Computed values

MACE-MPA-0 (machine-learned potential) predicts that Pt3Pd5Ge8 (space group Pm) (remark: without LO-TO splitting) has a highest-frequency Γ mode without LO–TO splitting of 215 cm-1.